First-principles data

Q: What does DFT (r2SCAN) give for a neutral C interstitial in CaLa4Se5 in I4/m (30-atom cell, from the pure elements)?
A: The ΔE_f is 1.66 eV.

Q: What does HSEsol give for HfPTe in Immm, orthorhombic?
A: The calculated VBM–CBM gap is 0.00 eV.